* amorphous InGaZnO4 of low density (5.24 g/cm³), O atom (bonded to 2 In and 1 Ga; 3.00 Å from the defect) at an O vacancy (charge +2; the missing O was bonded to 1 In and 2 Ga; nearest metals Ga at 1.9 Å, Ga at 2.2 Å, In at 2.7 Å, Ga at 3.2 Å and Zn at 3.5 Å): HSE06 on r2SCAN geometries (remark: such values missed their lab check; a learned potential made the glass) ¹⁷O NMR quadrupolar coupling parameter C_Q 5.79 MHz